{"formula": "F on O's site in amorphous InGaZnO4", "case": "at an O site originally bonded to Ga at 1.83 Å, In at 2.11 Å, In at 2.18 Å, In at 2.27 Å, Fermi level at the conduction band minimum, against ½F2 and ½O2", "xc": "HSE06 (relaxed in HSE06)", "remark": "a learned potential made the glass; not checked against measurements; one site in one model", "formation energy (charge +1) [eV]": -0.57}
{"formula": "cubic NbC", "sg": "Fm-3m", "case": "neutral C vacancy defect", "xc": "DFT (r2SCAN)", "remark": "not checked against measurements", "formation energy (against diamond) [eV]": 0.06}